Calculated properties

[r2SCAN] wurtzite AlN doped with 8.33% B on the cation sites, 0 GPa, Al44B4N48 quasirandom supercell, single configuration, one polar domain (remark: not checked against measurements): stress-form piezoelectric constant (e33) = 1.33 C m⁻², stress-form piezoelectric constant (e31) = -0.51 C m⁻², stress-form piezoelectric constant (e15) = -0.22 C m⁻², thin-film piezoelectric stress constant e31,f (clamped) = -0.89 C m⁻²
[r²SCAN+rVV10] wurtzite GaN with Y on 25% of the cation sites, stress-free, one quasi-random Ga36Y12N48 cell, single domain (remark: not checked against measurements): stress-form piezoelectric constant (e33) = 1.66 C m⁻², stress-form piezoelectric constant (e31) = -0.66 C m⁻², stress-form piezoelectric constant (e15) = -0.37 C m⁻², thin-film piezoelectric stress constant e31,f (clamped) = -1.43 C m⁻²
[r2SCAN] wurtzite AlN with In on 50% of the cation sites, stress-free, one quasi-random Al24In24N48 cell, single domain (remark: not checked against measurements): stress-form piezoelectric constant (e33) = 1.27 C m⁻², stress-form piezoelectric constant (e31) = -0.57 C m⁻², stress-form piezoelectric constant (e15) = -0.38 C m⁻², thin-film piezoelectric stress constant e31,f (clamped) = -0.99 C m⁻²
[LDA] polar Pca2₁ ZrO2 with anion-site N at 3.12% and charge-compensating O vacancies at 1.56% of the O sites, (001) thin film biaxially strained by +2%, Zr32O61N2 simulation cell, single-domain state, x_1 along the long axis, x_3 along P measured from fluorite (remark: not checked against measurements): stress-form piezoelectric constant (e33) = -1.94 C m⁻², stress-form piezoelectric constant (e31) = -1.86 C m⁻², stress-form piezoelectric constant (e32) = -1.66 C m⁻², stress-form piezoelectric constant (e15) = -0.36 C m⁻², stress-form piezoelectric constant (e24) = 0.60 C m⁻²
[PBEsol] ZrO2:Ce (Pca2₁, Ce on 6.25% of cation sites), Zr30Ce2O64 SQS (one configuration), (111) film, in-plane strain +1% biaxial, single domain, long axis labelled 1, polarization axis labelled 3 with its sense taken from the fluorite parent (remark: not checked against measurements): stress-form piezoelectric constant (e33) = -1.51 C m⁻², stress-form piezoelectric constant (e31) = -1.80 C m⁻², stress-form piezoelectric constant (e32) = -1.82 C m⁻², stress-form piezoelectric constant (e15) = -0.27 C m⁻², stress-form piezoelectric constant (e24) = 0.79 C m⁻²
[HSE06] polar orthorhombic (Pca21) Hf0.5Zr0.5O2 with Y on 6.25% of the cation sites, compensating vacancies on 1.56% of the O sites and uncompensated vacancies on 1.56% of the O sites, stress-free, one quasi-random Hf15Zr15Y2O62 cell, single domain, axis 1 the long one and 3 along the polarization as counted from fluorite (remark: not checked against measurements): stress-form piezoelectric constant (e33) = -1.29 C m⁻², stress-form piezoelectric constant (e31) = -1.55 C m⁻², stress-form piezoelectric constant (e32) = -1.44 C m⁻², stress-form piezoelectric constant (e15) = -0.28 C m⁻², stress-form piezoelectric constant (e24) = 0.50 C m⁻²
[r2SCAN] wz-AlN:Mg,Ta with 25% Mg and 12.5% Ta as percentages of all cation sites, (0001) film, biaxial strain ε = +3%, one Al30Mg12Ta6N48 quasirandom cell, no domain walls (remark: not checked against measurements; functionals disagree widely): stress-form piezoelectric constant (e33) = 3.17 C m⁻²
[HSE06] wurtzite-phase Al0.67Sc0.33N in which arsenic occupies 2.08% of the anion positions, 0 GPa, Al32Sc16N47As quasirandom supercell, single configuration, one polar domain (remark: not checked against measurements): stress-form piezoelectric constant (e33) = 2.40 C m⁻², stress-form piezoelectric constant (e31) = -0.68 C m⁻², stress-form piezoelectric constant (e15) = -0.24 C m⁻², thin-film piezoelectric stress constant e31,f (clamped) = -2.09 C m⁻²
[r²SCAN+rVV10] wurtzite Al0.75Sc0.25N:Si with 12.5% cation-site substitution and 4.17% of cation sites vacant for charge compensation, 0 GPa, Al28Sc12Si6N48 quasirandom supercell, single configuration, one polar domain (remark: not checked against measurements): stress-form piezoelectric constant (e33) = 2.25 C m⁻², stress-form piezoelectric constant (e31) = -0.55 C m⁻², stress-form piezoelectric constant (e15) = -0.23 C m⁻², thin-film piezoelectric stress constant e31,f (clamped) = -1.59 C m⁻²
[LDA] vacancy-compensated La-doped Pca2₁ Hf0.5Zr0.5O2, La on 6.25% of cation sites and vacancies on 1.56% of O sites, Hf15Zr15La2O63 SQS (one configuration), (001) film, in-plane strain 0% biaxial, single domain, long axis labelled 1, polarization axis labelled 3 with its sense taken from the fluorite parent (remark: not checked against measurements): stress-form piezoelectric constant (e33) = -1.66 C m⁻², stress-form piezoelectric constant (e31) = -1.17 C m⁻², stress-form piezoelectric constant (e32) = -1.56 C m⁻², stress-form piezoelectric constant (e15) = -0.18 C m⁻², stress-form piezoelectric constant (e24) = 0.69 C m⁻²
[LDA] wurtzite AlN doped with 8.33% B on the cation sites, (0001) film, biaxial strain ε = -2%, one Al44B4N48 quasirandom cell, no domain walls (remark: not checked against measurements): stress-form piezoelectric constant (e33) = 1.15 C m⁻², stress-form piezoelectric constant (e31) = -0.75 C m⁻², stress-form piezoelectric constant (e15) = -0.47 C m⁻², thin-film piezoelectric stress constant e31,f (clamped) = -1.06 C m⁻²
[r2SCAN] polar orthorhombic (Pca21) HfO2 with La on 3.12% of the cation sites, Al on 3.12% of the cation sites and compensating vacancies on 1.56% of the O sites, stress-free, one quasi-random Hf30LaAlO63 cell, single domain, axis 1 the long one and 3 along the polarization as counted from fluorite (remark: not checked against measurements): stress-form piezoelectric constant (e33) = -1.39 C m⁻², stress-form piezoelectric constant (e31) = -1.63 C m⁻², stress-form piezoelectric constant (e32) = -1.57 C m⁻², stress-form piezoelectric constant (e15) = -0.26 C m⁻², stress-form piezoelectric constant (e24) = 0.50 C m⁻²